HfNbCrN3 (C2/m) was studied in HSE06 (remark: not the ground state; doubtful: it includes the strain energy of another functional's geometry), where its relative energy E_rel (reference: Imm2 ordering) equals -25.43 meV/atom.

Within r²SCAN, orthorhombic BiMg₂KRbSb (Amm2) (remark: doubtful: it includes the strain energy of another functional's geometry) is found to have a relative energy E_rel (reference: Imm2 ordering) of -0.210 meV/atom.

Within r2SCAN+SOC, orthorhombic CdPb₂S₂Se (Immm) (remark: doubtful: it includes the strain energy of another functional's geometry) is found to have a relative energy E_rel (reference: Imm2 ordering) of 5.407 meV/atom.

monoclinic Cd₃S₂Te (Cc) was studied in LDA (remark: doubtful: it includes the strain energy of another functional's geometry), where its relative energy E_rel (reference: Imm2 ordering) equals -1.230 meV/atom.